Simulation summary

Task: estimate the r²SCAN result for the Ti4Sn5O18(30-32) surface [#150].
Answer: γ_surf 1.32 J/m^2

Q: What does r²SCAN give for Li2W4O8I3Br7 [#2]?
A: The net magnetic moment μ is 0.00 μB per atom.

Q: What does r²SCAN give for ZnCrO4 [Cmcm]?
A: The B0 is 80 GPa.

Q: What does r2SCAN+rVV10 give for the AuAsTe(111) surface [#15]?
A: The γ_surf is 0.53 J/m^2.